DFT results

DFT-r2SCAN predicts that YLuO3 (C2/m) has an average distance between Y and its 7 nearest neighbours of 2.356 angstrom and an average distance between Lu and its 7 nearest neighbours of 2.339 angstrom.